{"compound": "ZnIrRhMg", "space_group": "F-43m, #216", "method": "r2SCAN", "D(EF) [per eV per atom]": 0.58}
{"compound": "BiYCa2O6", "space_group": "R3, #146", "method": "r2SCAN", "O 2p orbital occupancy per atom": 5.1, "occupied O 2p band center relative to the valence band maximum [eV]": -1.21}
{"compound": "Ba2Zn15In2", "space_group": "R-3m", "method": "r2SCAN", "reflectance (λ = 450 nm) [%]": 76, "reflectance (λ = 550 nm) [%]": 74, "reflectance (λ = 633 nm) [%]": 73, "reflectance (λ = 650 nm) [%]": 73}
{"compound": "SrB4Se7", "space_group": "Pmn21, #31", "method": "r2SCAN", "valence-band separation Ev1 − Ev2 [eV]": 0.00}